Simulation summary

Calculations on GaGeAsSe in R3m, rhombohedral with r2SCAN+rVV10 yield a calculated density of 5.03 g/cm³ and a cohesive energy per atom of 3.57 eV/atom. With DFT-r2SCAN, we obtain for CsAu2In3 in P-3m1 a calculated density of 7.68 g/cm³, an E<sub>compound</sub> − E<sub>competing</sub> phases of 51 meV per atom, a cohesive energy per atom of 2.74 eV/atom and an electronic DOS g(E<sub>F</sub>) of 0.27 per eV per atom. Calculations on sodium carbide (NaC<sub>6</sub>) in P2/m, monoclinic with DFT-r2SCAN yield a calculated density of 2.12 g/cm³, an E<sub>compound</sub> − E<sub>competing</sub> phases of 35 meV per atom, a cohesive energy per atom of 6.65 eV/atom and an electronic DOS g(E<sub>F</sub>) of 0.24 per eV per atom. With DFT-r2SCAN, we obtain for MgAlSiP<sub>3</sub> in Cm, monoclinic a calculated density of 2.29 g/cm³, an E<sub>compound</sub> − E<sub>competing</sub> phases of 35 meV per atom and a cohesive energy per atom of 3.92 eV/atom. With DFT-r2SCAN, we obtain for NaAlO2 in Pbca a calculated density of 2.84 g/cm³, an E<sub>compound</sub> − E<sub>competing</sub> phases of 16 meV per atom and a cohesive energy per atom of 5.39 eV/atom. As measured, NaAlO2 (β, Pna21) has a density of 2.693 g/cm³. With DFT-PBEsol, we obtain for hafnium rhodium nitride (Hf<sub>4</sub>RhN<sub>2</sub>) in I4/mmm, tetragonal a calculated density of 13.86 g/cm³, an E<sub>compound</sub> − E<sub>competing</sub> phases of 72 meV per atom and an electronic DOS g(E<sub>F</sub>) of 0.55 per eV per atom. With DFT-HSE06, we obtain for MgWC2 in P63/mmc (no spin) a calculated density of 8.60 g/cm³. Calculations on HgThTeO<sub>6</sub> in P2<sub>1</sub>2<sub>1</sub>2<sub>1</sub>, orthorhombic with DFT-PBEsol yield a calculated density of 8.27 g/cm³ and an E<sub>compound</sub> − E<sub>competing</sub> phases of 39 meV per atom. Calculations on Te<sub>2</sub>SO<sub>7</sub> in Pmn2<sub>1</sub>, orthorhombic with r2SCAN+D4 yield a calculated density of 4.61 g/cm³ and an E<sub>compound</sub> − E<sub>competing</sub> phases of -47 meV per atom. Experiment gives Te2SO7 (Pmn21) a density of 4.61 g/cm³ (calculated from X-ray cell). With rev-vdW-DF2, we obtain for indium tungsten nitride (InWN<sub>2</sub>) in P-6m2, hexagonal a calculated density of 10.42 g/cm³, an E<sub>compound</sub> − E<sub>competing</sub> phases of 81 meV per atom and an electronic DOS g(E<sub>F</sub>) of 0.47 per eV per atom. Calculations on GeTe<sub>2</sub> in Ibam, orthorhombic with r2SCAN+rVV10 yield a calculated density of 5.25 g/cm³, an E<sub>compound</sub> − E<sub>competing</sub> phases of 61 meV per atom, a cohesive energy per atom of 3.01 eV/atom and an electronic DOS g(E<sub>F</sub>) of 0.13 per eV per atom. With DFT-r2SCAN, we obtain for intermetallic DyCdGa in P6<sub>3</sub>mc, hexagonal a calculated density of 8.61 g/cm³, an E<sub>compound</sub> − E<sub>competing</sub> phases of 21 meV per atom and an electronic DOS g(E<sub>F</sub>) of 0.13 per eV per atom. With r2SCAN+rVV10, we obtain for Mg3Zn9As8 in I212121 a calculated density of 5.04 g/cm³, an E<sub>compound</sub> − E<sub>competing</sub> phases of 30 meV per atom and a cohesive energy per atom of 2.59 eV/atom. With DFT-PBEsol, we obtain for MgTi2N3 in C2/m a calculated density of 4.75 g/cm³, an E<sub>compound</sub> − E<sub>competing</sub> phases of 0 meV per atom and an electronic DOS g(E<sub>F</sub>) of 0.28 per eV per atom. With DFT-PBEsol, we obtain for P2O5 in C2/c a calculated density of 3.53 g/cm³ and an E<sub>compound</sub> − E<sub>competing</sub> phases of 20 meV per atom. In experiments on P2O5 (M (rhombohedral), R3c), the density is 2.284 g/cm³ (293 K, pycnometry). Calculations on orthorhombic MoO<sub>3</sub> with r2SCAN+D4 yield a calculated density of 4.76 g/cm³ and an E<sub>compound</sub> − E<sub>competing</sub> phases of 26 meV per atom. In the lab, it shows a density of 4.7 g/cm³ (rhombic).